DFT results

PBEsol predicts that the band of the bend of SiH bonded to three C (6 modes per cell) at the reacting site before the step SiH4(g) → SiH3* + H* (at two bonded surface atoms (bare Si and bare C)) on (11-20)-oriented 4H-SiC with hydrogen surface termination outside the reaction site (1.1 nm² per periodic cell) (remark: not checked against measurements; less sure, as it couples to atoms that were held; rough, from few k-points) has an infrared intensity (per cell, summed over both in-plane directions) of 1800 km/mol.
ωB97M-V//PBE0-D3(BJ) predicts that the gas-phase reaction PH2(NEtMe) → PH + HNEtMe (remark: not checked against measurements; the saddle lies below the separated products; the products need a change of spin) has an activation enthalpy at 298 K (one step) of 215.1 kJ/mol, a Gibbs energy of activation at 298 K and 1 bar (one step) of 216 kJ/mol, a Gibbs energy of activation at 500 K and 1 bar (one step) of 217 kJ/mol and a Gibbs energy of activation at 700 K and 1 bar (one step) of 217 kJ/mol.
scalar-relativistic ωB97M-V gives a pair of neutral Nb and Pt atoms in vacuum (lowest state found, referenced to the free atoms) (remark: not checked against measurements) an interaction energy (0.35 Å apart) of 10709.6 eV, an interaction energy (0.4 Å apart) of 7358.9 eV, an interaction energy (0.45 Å apart) of 5137.6 eV, an interaction energy (0.5 Å apart) of 3638.0 eV, an interaction energy (0.6 Å apart) of 1964.3 eV and an interaction energy (0.7 Å apart) of 1136.3 eV.
HISS predicts that an O-site vacancy (VO) in hexagonal La2O3 (P-3m1, No. 164) (6-fold La-coordinated O site, mean distance 2.73 Å, total magnetic moment 0 μB for q = +2 and 1 μB for q = +1, metastable configuration for q = +2) has a mass-weighted displacement ΔQ between the charge states (+2/+1) of 3.90 amu^½ Å and a largest displacement of an atom between the charge states (+2/+1) of 0.21 Å.
PBEsol + Boltzmann transport with a constant mean free path predicts that HfCuSi2 (P4/nmm, No. 129) (crystal structure from r2SCAN) (remark: the same calculation in r2SCAN missed its lab check) has an ordinary weak-field Hall coefficient at 295 K (negative if electron-like) (field along a) of 6.12 ×10⁻¹⁰ m³/C, an ordinary weak-field Hall coefficient at 295 K (negative if electron-like) (field along c) of 1.37 ×10⁻¹⁰ m³/C and an ordinary weak-field Hall coefficient at 295 K (negative if electron-like) (averaged over directions) of 4.54 ×10⁻¹⁰ m³/C.
r²SCAN gives Mo on the Zn site (MoZn) in wurtzite ZnO (P6_3mc, No. 186) (most favourable atomic arrangement for each defect charge) (remark: not checked against measurements) a relaxation volume (charge +3, Fermi level at the valence band top) of 18.3 Å³, a relaxation volume (charge +3, Fermi level at the conduction band bottom) of 23.3 Å³, a slope of the formation energy with tensile biaxial strain in the (001) plane (charge +3, Fermi level at the valence band top) of -259 meV/%, a slope of the formation energy with tensile strain under uniaxial stress along [100] (charge +3, Fermi level at the valence band top, minimum over orientations) of -70 meV/% and a slope of the formation energy with tensile strain under uniaxial stress along [100] (charge +3, Fermi level at the valence band top, maximum over orientations) of -65 meV/%.
rev-vdW-DF2 predicts that Ge substituting for one Ni atom 3.4 Å beneath the (100) surface of ferromagnetic Ni has a height of Ge above the clean surface's top atoms of -3.43 Å, a displacement of Ge from the lattice site of 0.02 Å, a distance from Ge to the nearest Ni of 2.48 Å, a Bader charge of Ge of 0.26 e, a change in the slab's magnetic moment of -2.6 μB and a largest displacement of a host atom of 0.05 Å.
PBE0-D3(BJ)//ωB97X-D3(BJ) predicts that the gas-phase dissociative ionization e⁻ + MoHF5 → MoF5⁺ + H + 2 e⁻ (remark: not checked against measurements) has a thermochemical threshold energy at 0 K of 11.14 eV.
DD-r2SCAN predicts that Mn on the Hf site (MnHf) in ordered Hf0.5Zr0.5O2 (Pc, No. 7) (N↑ − N↓ equivalent to 2 μB at q = +1 and 3 μB at q = 0) (remark: the spin is unsure; may be a broken-symmetry spin state; such values missed their lab check) has a relaxation energy (charge +1, from the geometry of charge 0) of 1.17 eV, a Huang Rhys factor (charge +1, from the geometry of charge 0) of 37, an effective phonon energy (charge +1, along the +1/0 configuration coordinate) of 27 meV, a relaxation energy (charge 0, from the geometry of charge +1) of 1.22 eV, a Huang Rhys factor (charge 0, from the geometry of charge +1) of 36 and an effective phonon energy (charge 0, along the +1/0 configuration coordinate) of 28 meV.
r2SCAN+rVV10 gives OH on Se's site in free-standing monolayer PdSe2 (pentagonal) (remark: a lower bound, as the guest's own compounds aren't counted; not checked against measurements) a formation energy when neutral (Se-rich, with O from O2 gas and H from H2 gas) of -0.48 eV and a formation energy when neutral (Pd-rich, with O from O2 gas and H from H2 gas) of -0.74 eV.
r²SCAN gives an isolated [100] wire in vacuum, 1.32 nm in diameter, of Nb (Im-3m, No. 229) (25 atoms per period) (remark: magnetic here, unlike the bulk, perhaps spuriously) a mean change in bond length on relaxing from the ideal cut of -1.9 % and a largest distance between nuclei across the wire of 12.6 Å.
r2SCAN+rVV10 predicts that the band of the twist of CH2 bonded to C and N (mixed with the rock of CH3 bonded to C; 3 modes per cell) at the reacting site before the step O-H* + O-Hf(NEtMe)3* → (O)2Hf(NEtMe)2* + HNEtMe (earlier: Hf(NEtMe)4 binds at O-H and loses NEtMe as HNEtMe) on amorphous SiO2 with 4.1 OH/nm² (1.5 nm² per periodic cell) (remark: such values missed their lab check in r2SCAN+rVV10; one small patch, and a learned potential made the glass) has a harmonic wavenumber (intensity-weighted mean) of 1314 cm-1.